Calculated properties

| Compound | Symmetry | Theory | Result |
|---|---|---|---|
| La2InAl2 | P4/mbm | r²SCAN | occupation n_5p per In atom 2.2; band center ε_5p − EF of occupied In states -2.01 eV; occupation n_3p per Al atom 2.1; band center ε_3p − EF of occupied Al states -1.90 eV |
| tetragonal CoCuLiF6 | P42nm, #102 | r²SCAN+U shifted to the HSE06 gap | refractive index perpendicular to the c axis at 589 nm 1.93; real part of the refractive index for E ∥ c at 589 nm 1.73 |